Simulation summary

| Compound | System | Method | Remark | IIR per cell (E ⊥ surface) [km/mol] |
|---|---|---|---|---|
| α-cristobalite SiO2(101) with 4.9 single silanols per nm² | band of the bend of OH bonded to Ta (one mode per cell) at the reacting site after the step Ta-O-H* + HfCl4 → Ta-O-HfCl3* + HCl (earlier: TaCl5 binds at O-H and loses Cl as HCl, then H2O replaces the grafted group's Cl with OH, releasing HCl (four times)), 1.6 nm² cell | DFT (PBEsol) | not checked against measurements; the product may have lower forms | 20 |